First-principles data

According to DFT (PBE), rhombohedral BGa₃P₄ [R3m, no. 160] has a formation energy of -0.2 eV/atom.
According to PBE+D3, cubic ordered K₀.₅Rb₀.₅Au [Fm-3m, no. 225] has a formation energy of -0.2 eV/atom.
According to MACE-MPA-0+D3(BJ) (machine-learned potential), cubic Cs₂GeI₆ [Fm-3m, no. 225] has a formation energy of -1.2 eV/atom.
At the DFT (LDA) level, ScHfCo2In [Cmmm] shows a formation energy of -0.4 eV/atom.
According to MACE-MPA-0+D3(BJ) (machine-learned potential), monoclinic Bi₂Sb₄Te₉ [Cm, no. 8] has a formation energy of -0.2 eV/atom.
At the DFT (r2SCAN) level, rhombohedral MoO₆TaV₂ [R3, no. 146] (remark: doubtful: the run may have ended in a false, metastable or unconverged electronic or spin state) shows a formation energy of -2.4 eV/atom.
According to r²SCAN+rVV10, BaPbTi2O6 [I4mm] has a formation energy of -3.0 eV/atom.
At the DFT (PBE) level, orthorhombic P₂Zr [Pnma, no. 62] (remark: doubtful: it includes the strain energy of another functional's geometry) shows a formation energy of -1.0 eV/atom.